Computed values

| compound | space group | system | method | remark | result |
|---|---|---|---|---|---|
| Y4GeBiSe2 | P2/m | Pb substituting for Bi, 1 in 4 | r2SCAN+SOC | - | density of states within about 0.4 eV of the Fermi level 0.249 states/eV per atom |
| Sc2ZrPd | P4/mmm | neutral Pd-on-Zr antisite, 32-atom cell | vdW-DF3-opt2 | - | density of states within about 0.4 eV of the Fermi level 1.067 states/eV per atom |
| ScNi6P4 | P-6m2 | - | mTASK | - | density of states within about 0.4 eV of the Fermi level 0.451 states/eV per atom |
| Rh3Cu5 | R-3m | neutral N interstitial, 32-atom cell | DFT-PBEsol | - | density of states within about 0.4 eV of the Fermi level 0.788 states/eV per atom |
| ScCuIn | P31m | neutral copper vacancy defect (next to 6 In and 3 Sc), 27 atoms/cell | HSE03 | - | density of states within about 0.4 eV of the Fermi level 0.428 states/eV per atom |
| A15 V3Sn | - | molybdenum at the vanadium position, 4.17% Mo doping | DFT-HSE06 | - | density of states within about 0.4 eV of the Fermi level 0.827 states/eV per atom |
| V6MnCo | P4/mmm | - | r2SCAN+rVV10 | - | density of states within about 0.4 eV of the Fermi level 0.815 states/eV per atom |
| MgLaSn | P63/mmc | Ag substituting for Mg, 1 in 12 | DFT-r2SCAN | - | density of states within about 0.4 eV of the Fermi level 0.506 states/eV per atom |
| ordered Zr0.5Ti0.5Se2 | P2/m | - | vdW-DF | - | density of states within about 0.4 eV of the Fermi level 0.256 states/eV per atom |
| Cu4MnNiGe2S8 | Amm2 | - | DFT-PBEsol | - | density of states within about 0.4 eV of the Fermi level 0.412 states/eV per atom; spin polarisation near the Fermi level 2.27 %; largest spin moment on one atom 3.981 μB; energy of mixing from Cu2MnGeS4 and Cu2NiGeS4 in the I-42m structure 0.116 meV/atom |
| CdBiSb | P1 | neutral antisite bismuth on the cadmium sublattice (site 2 of 2), 36 atoms/cell | DFT (LDA) | - | density of states within about 0.4 eV of the Fermi level 0.421 states/eV per atom |
| MgYCu4 | F-43m | gold at the copper position, substitution level 1/16 | r2SCAN-L | - | density of states within about 0.4 eV of the Fermi level 0.451 states/eV per atom |
| NpIr2Si2 | P4/nmm | - | optB88-vdW | not the ground state | density of states within about 0.4 eV of the Fermi level 1.446 states/eV per atom; spin polarisation near the Fermi level 63.79 %; largest spin moment on one atom 3.496 μB |
| Ca2RuZn3 | R-3m | europium at the calcium position, substitution level 1/8 | DFT-HSE06 | - | density of states within about 0.4 eV of the Fermi level 0.416 states/eV per atom; spin polarisation near the Fermi level 2.99 %; net spin moment of the cell 7.293 μB; largest spin moment on one atom 6.986 μB |
| Mg3YCu8 | P1 | neutral magnesium vacancy defect (next to 12 Cu, 1 Mg and 3 Y), 36 atoms/cell | DFT-r2SCAN | - | density of states within about 0.4 eV of the Fermi level 0.450 states/eV per atom |
| B2 TiRu | Pm-3m | As substituting for Ti, 1 in 16 | DFT-r2SCAN | - | density of states within about 0.4 eV of the Fermi level 0.253 states/eV per atom |